Computed values

Formula, Space group, Case, Method, V/N [Å³ per atom]
HfBa2O4, "I4/mmm, no. 139", -, DFT-LDA, 16
Ta3B2, P4/mbm, +1.5% uniaxial strain along [100], GGA-PBEsol, 12